Simulation summary

PET-MAD-S 1.6+D3(BJ) (machine-learned potential) run on K3RbGe2I8 [Amm2] finished: energy of formation = -1.29 eV/atom
DFT (PBEsol) run on CuMo2Ti3 [#123] finished: density of states within about 0.4 eV of the Fermi level = 1.113 states/eV per atom